| Compound | System | Functional | Remark | Result |
|---|---|---|---|---|
| one nitrogen atom introduced into the amorphous WSi2 structure | single cell, lowest-energy site, Si neighbors at 1.72, 1.74 and 1.76 Å, no ZPE | RPBE on rescaled r²SCAN geometries | not checked against measurements; a learned potential made the glass | solution energy E_sol at the lowest-energy site (per atom, referenced to N2 gas) -0.51 eV |
| an adatom of C on free-standing monolayer 2H-MoSe2 | - | r²SCAN+rVV10 | the same atoms are lower as another defect; not checked against measurements | formation energy when neutral (from graphite) 5.41 eV |
| aqueous half-reaction [MoF3(OH)(H2O)2] + H⁺ + e⁻ ⇌ [MoF3(H2O)3] | - | LC-ωPBE-D3(BJ)/SMD//B3LYP-D4 with no outer waters | the same calculation in ωB97M-V/SMD missed its lab check; the method's mean absolute error on like measurements is 0.44 V | standard reduction potential on the SHE scale 0.01 V |
| C diffusion into the Al-terminated RuAl(100) surface | 1.4 C atoms/nm², from the lowest-energy site within 2.15 Å below the surface to the lowest-energy site at a depth of 2.15–4.3 Å | BEEF-vdW on rescaled rev-vdW-DF2 geometries | not checked against measurements | E_a (overall, without ZPE) 1.37 eV |